{"formula": "BuSH adsorbed on bare W(110)", "case": "molecular adsorption, coverage 0.88 nm⁻²", "xc": "r2SCAN+rVV10", "remark": "at best metastable, as a reacted form is lower in r2SCAN+rVV10", "shortest bond from adsorbate S to surface W [Å]": 2.42, "maximum change in S–C bond length upon adsorption [Å]": 0.031, "maximum change in S–H bond length upon adsorption [Å]": 0.020}
{"formula": "BuSH adsorbed on bare monoclinic WO3(001)", "case": "molecular adsorption, coverage 0.92 nm⁻²", "xc": "r2SCAN+rVV10", "shortest bond from adsorbate S to surface W [Å]": 2.82}